{"compound": "α-cristobalite SiO2(101) with 4.9 single silanols per nm²", "system": "reaction Sn-O-H* + GaMe3 → Sn-O-GaMe2* + CH4 (next cycle's ligand exchange; following O-H* + SnCl4 → O-SnCl3* + HCl and then O-SnCl3* + H2O → O-SnCl2(OH)* + HCl and then O-SnCl2(OH)* + H2O → O-SnCl(OH)2* + HCl and then O-SnCl(OH)2* + H2O → O-Sn(OH)3* + HCl; the grafted Sn is bonded to one O and one OH of the surface), 1.63 nm² cell", "method": "r2SCAN+rVV10", "remark": "not checked against measurements; the starting surface has a lower form", "adsorption energy before reaction (negative if bound) [eV]": -1.00, "reaction energy (from the separated reactants to the separated products) [eV]": -1.69, "reaction energy (from the separated reactants to the adsorbed products, before desorption) [eV]": -1.91, "desorption energy of the gaseous product [eV]": 0.22}